Computed values

Crystal  System  Theory  Remark  Result
amorphous Ga-Zn oxide (Ga:Zn = 5:1)  Ga atom (bonded to 5 O; to 4 O without the defect; 3.48 Å from the defect) at an O vacancy (charge +2; the missing O was bonded to 3 Ga; nearest metals Ga at 1.8 Å, Ga at 1.9 Å, Ga at 2.6 Å, Ga at 3.2 Å and Ga at 3.3 Å)  DFT-r2SCAN  such values missed their lab check; a learned potential made the glass; includes a lasting rearrangement of the glass  C_Q (e²qQ/h) of ⁷¹Ga -15.4 MHz; quadrupolar asymmetry 0.07
amorphous In-Ga-Zn-O (In:Ga:Zn = 1:2:1)  Ga atom (bonded to 4 O; 3.30 Å from the defect) at an O vacancy holding one H (charge -1; as H on metal; the missing O was bonded to 1 In, 1 Ga and 1 Zn; nearest metals In at 1.6 Å, Zn at 1.9 Å, Ga at 2.1 Å, Ga at 3.1 Å and Ga at 3.3 Å)  LAK on r²SCAN geometries  such values missed their lab check; a learned potential made the glass; it may ionize in a larger cell; metals trap two of the electrons, and in HSE06 such forms are almost never as stable as charge +1; includes a lasting rearrangement of the glass; the sign means little, as η is near 1  C_Q (e²qQ/h) of ⁷¹Ga -8.1 MHz
amorphous ternary oxide containing gallium and zinc in a mole ratio of 1 to 1  Ga atom (bonded to 5 O; 3.86 Å from the defect) at an O vacancy (charge +2; the missing O was bonded to 2 Ga and 1 Zn; nearest metals Zn at 1.8 Å, Ga at 2.0 Å, Ga at 2.4 Å, Ga at 3.0 Å and Zn at 3.2 Å)  HSE06 on r²SCAN geometries  such values missed their lab check; a learned potential made the glass  C_Q (e²qQ/h) of ⁷¹Ga 18.3 MHz
a-InGaZnO₄ (cooling rate 270 K/ps)  Ga atom (bonded to 4 O; 3.40 Å from the defect) at an O vacancy with one H 4.6 Å away (charge +1; as H on metal; the missing O was bonded to 1 In and 3 Zn; the metals nearest to the vacant site are Zn at 1.9 Å, Zn at 2.3 Å, In at 2.6 Å, Zn at 2.9 Å and Ga at 3.2 Å)  DFT-r2SCAN  such values missed their lab check; a learned potential made the glass; includes a lasting rearrangement of the glass  C_Q (e²qQ/h) of ⁷¹Ga 32.1 MHz; quadrupolar asymmetry 0.26
amorphous In-Ga-Zn-O (In:Ga:Zn = 1:4:1)  Ga atom (bonded to 4 O; 2.69 Å from the defect) at an O vacancy holding two H (charge +2; as one H on metal and a hydroxyl; the missing O was bonded to 3 Ga and 1 Zn; nearest metals Ga at 1.8 Å, Ga at 2.0 Å, Ga at 2.4 Å, Zn at 2.7 Å and Ga at 3.5 Å)  HSE06 on r²SCAN geometries  such values missed their lab check; a learned potential made the glass  C_Q (e²qQ/h) of ⁷¹Ga 9.2 MHz
Ga₂O₃ (amorphous)  Ga atom (with a share of the trapped electrons; neighbours O at 1.92, 1.97 and 2.11 Å; nearest metal Ga at 2.85 Å; 3.16 Å from the defect) at interstitial H (charge -1; as a hydroxyl; nearest metals Ga at 2.5 Å, Ga at 2.5 Å, Ga at 2.7 Å, Ga at 3.2 Å and Ga at 3.2 Å)  LAK on r²SCAN geometries  such values missed their lab check; a learned potential made the glass; metals trap two of the electrons  C_Q (e²qQ/h) of ⁷¹Ga -34.3 MHz; quadrupolar asymmetry 0.58
amorphous Ga-Zn oxide (Ga:Zn = 1:2)  Ga atom (bonded to 4 O at 1.83 to 1.87 Å) (the 3rd highest in coupling of 3 such), defect-free, quenched sample 5  LAK on r²SCAN geometries  such values missed their lab check; a learned potential made the glass; the sign means little, as η is near 1  C_Q (e²qQ/h) of ⁷¹Ga -8.7 MHz
amorphous ternary oxide containing gallium and zinc in a mole ratio of 2 to 1  Ga atom (bonded to 4 O; 3.89 Å from the defect) at an O vacancy holding two H (charge 0; as two H on metals; the missing O was bonded to 2 Ga and 1 Zn; nearest metals Ga at 1.7 Å, Zn at 1.8 Å, Ga at 2.1 Å, Ga at 3.0 Å and Ga at 3.3 Å)  LAK on r²SCAN geometries  such values missed their lab check; a learned potential made the glass  C_Q (e²qQ/h) of ⁷¹Ga 9.3 MHz
amorphous ternary oxide containing indium and gallium in a mole ratio of 1 to 2  Ga atom (bonded to 4 O; 3.38 Å from the defect) at an O vacancy (charge +2; the missing O was bonded to 1 In and 2 Ga; nearest metals Ga at 2.1 Å, Ga at 2.4 Å, Ga at 2.8 Å, In at 3.2 Å and Ga at 3.4 Å)  LAK on r²SCAN geometries  such values missed their lab check; a learned potential made the glass; includes a lasting rearrangement of the glass  C_Q (e²qQ/h) of ⁷¹Ga 19.1 MHz
amorphous ternary oxide containing gallium and zinc in a mole ratio of 1 to 5  Ga atom (bonded to 4 O; 3.71 Å from the defect) at an O vacancy with one H 2.3 Å away (charge -1; as H on metal; the missing O was bonded to 2 Ga and 1 Zn; the metals nearest to the vacant site are Ga at 1.6 Å, Ga at 1.8 Å, Zn at 2.5 Å, Zn at 2.9 Å and Zn at 3.3 Å)  DFT-r2SCAN  such values missed their lab check; a learned potential made the glass; metals trap two of the electrons, and in HSE06 such forms are almost never as stable as charge +1  C_Q (e²qQ/h) of ⁷¹Ga 12.2 MHz; quadrupolar asymmetry 0.23
amorphous In-Ga-Zn-O (In:Ga:Zn = 2:3:1)  Ga atom (bonded to 4 O; 3.65 Å from the defect) at an O vacancy (charge 0; the missing O was bonded to 2 Ga and 1 Zn; nearest metals Ga at 1.5 Å, Zn at 1.8 Å, In at 2.5 Å, Ga at 3.0 Å and Zn at 3.2 Å)  DFT-r2SCAN  such values missed their lab check; a learned potential made the glass  C_Q (e²qQ/h) of ⁷¹Ga -11.3 MHz; quadrupolar asymmetry 0.56
amorphous ternary oxide containing indium and gallium in a mole ratio of 1 to 5  Ga atom (bonded to 5 O; 3.46 Å from the defect) at an O vacancy (charge +2; the missing O was bonded to 3 Ga; nearest metals Ga at 1.4 Å, Ga at 2.2 Å, Ga at 2.4 Å, Ga at 3.4 Å and Ga at 3.5 Å)  LAK on r²SCAN geometries  such values missed their lab check; a learned potential made the glass; the structure isn't a minimum in HSE06; includes a lasting rearrangement of the glass  C_Q (e²qQ/h) of ⁷¹Ga 21.3 MHz
amorphous In-Ga-Zn-O (In:Ga:Zn = 1:3:6)  Ga atom (bonded to 4 O; 3.34 Å from the defect) at an O vacancy (charge 0; the missing O was bonded to 1 Ga and 3 Zn; nearest metals Zn at 1.4 Å, Ga at 1.6 Å, Zn at 2.4 Å, Zn at 2.6 Å and Zn at 3.3 Å)  HSE06 on r²SCAN geometries  such values missed their lab check; a learned potential made the glass; includes a lasting rearrangement of the glass  C_Q (e²qQ/h) of ⁷¹Ga 16.4 MHz
amorphous In-Ga-Zn-O (In:Ga:Zn = 1:3:2)  Ga atom (bonded to 4 O; 3.76 Å from the defect) at interstitial H (charge -1; as H on metal; nearest metals Ga at 1.8 Å, In at 1.9 Å, Ga at 3.1 Å, Ga at 3.3 Å and Ga at 3.3 Å)  HSE06 on r²SCAN geometries  such values missed their lab check; a learned potential made the glass; usually not the lowest form at this charge; includes a lasting rearrangement of the glass  C_Q (e²qQ/h) of ⁷¹Ga -17.1 MHz
amorphous In-Ga-Zn oxide (In:Ga:Zn = 3:1:1)  Ga atom (bonded to 4 O; 2.88 Å from the defect) at interstitial H (charge -1; as a hydroxyl; nearest metals Ga at 2.4 Å, In at 2.5 Å, In at 2.6 Å, Ga at 2.9 Å and In at 3.1 Å)  DFT-r2SCAN  such values missed their lab check; a learned potential made the glass; it may ionize in a larger cell; metals trap two of the electrons, and in HSE06 such forms are almost never as stable as charge +1; includes a lasting rearrangement of the glass  C_Q (e²qQ/h) of ⁷¹Ga -18.9 MHz; quadrupolar asymmetry 0.66
amorphous In-Ga-Zn-O (In:Ga:Zn = 3:2:1)  Ga atom (bonded to 4 O at 1.81 to 1.88 Å) (the lower in coupling of 2 such), defect-free, melt-quenched sample 4  LAK on r²SCAN geometries  such values missed their lab check; a learned potential made the glass  C_Q (e²qQ/h) of ⁷¹Ga -11.2 MHz
amorphous ternary oxide containing indium and gallium in a mole ratio of 2 to 1  Ga atom (bonded to 5 O; 2.84 Å from the defect) at an O vacancy holding one H (charge +1; as H on metal; the missing O was bonded to 2 In and 2 Ga; nearest metals In at 1.9 Å, Ga at 2.0 Å, In at 2.1 Å, Ga at 2.9 Å and Ga at 3.6 Å)  HSE06 on r²SCAN geometries  such values missed their lab check; a learned potential made the glass; includes a lasting rearrangement of the glass; the sign means little, as η is near 1  C_Q (e²qQ/h) of ⁷¹Ga 18.7 MHz
amorphous ternary oxide containing indium and gallium in a mole ratio of 1 to 1  Ga atom (with a share of the trapped electrons; neighbours O at 1.89, 1.91, 2.06 and 2.08 Å; nearest metal In at 2.75 Å; 1.75 Å from the defect) at an O vacancy (charge 0; the missing O was bonded to 1 In and 2 Ga; nearest metals In at 1.5 Å, Ga at 1.8 Å, Ga at 2.5 Å, Ga at 3.0 Å and Ga at 3.6 Å)  LAK on r²SCAN geometries  such values missed their lab check; a learned potential made the glass; the sign means little, as η is near 1  C_Q (e²qQ/h) of ⁷¹Ga -21.8 MHz; quadrupolar asymmetry 0.95
amorphous In-Ga-Zn-O (In:Ga:Zn = 1:1:2)  Ga atom (bonded to 4 O; 3.51 Å from the defect) at an O vacancy holding one H (charge -1; as H on metal; the missing O was bonded to 1 In, 1 Ga and 2 Zn; nearest metals In at 1.7 Å, Zn at 2.1 Å, Zn at 2.2 Å, Ga at 2.6 Å and Ga at 3.5 Å)  DFT-r2SCAN  such values missed their lab check; a learned potential made the glass; metals trap two of the electrons, and in HSE06 such forms are almost never as stable as charge +1  C_Q (e²qQ/h) of ⁷¹Ga 24.9 MHz; quadrupolar asymmetry 0.50
amorphous In-Ga-Zn-O (In:Ga:Zn = 4:1:1)  Ga atom (neighbours O at 1.83, 1.84 and 1.91 Å; H at 1.57 Å; nearest metal Ga at 2.98 Å; 1.57 Å from the defect) at an O vacancy with one H 3.5 Å away (charge -1; as H on metal; the missing O was bonded to 2 In and 1 Ga; the metals nearest to the vacant site are In at 1.7 Å, In at 1.8 Å, In at 2.1 Å, In at 3.0 Å and In at 3.6 Å)  HSE06 on r²SCAN geometries  such values missed their lab check; a learned potential made the glass; it may ionize in a larger cell; metals trap two of the electrons, and in HSE06 such forms are almost never as stable as charge +1  C_Q (e²qQ/h) of ⁷¹Ga 19.2 MHz; quadrupolar asymmetry 0.79